DFT results

PET-OMat-S (machine-learned potential) predicts that ZnSiS3 [R3c] has a single-crystal elastic constant C44 of 17.59 GPa, a Poisson's ratio (Hill) of 0.344, an aggregate compressional wave velocity V_P of 5.763 km/s, a shear sound speed (polycrystalline) of 2.810 km/s and a Debye characteristic temperature from elastic data of 363.3 K.
PET-OMat-S (machine-learned potential) predicts that NbGe2Sb [R3m, no. 160] (remark: doubtful: it relaxed to a cell whose proportions differ from the given one's by over 8%) has a single-crystal elastic constant C44 of 27.58 GPa, a Poisson's ratio (Hill) of 0.345, an aggregate compressional wave velocity V_P of 3.686 km/s, a shear sound speed (polycrystalline) of 1.792 km/s and a Debye characteristic temperature from elastic data of 216.3 K.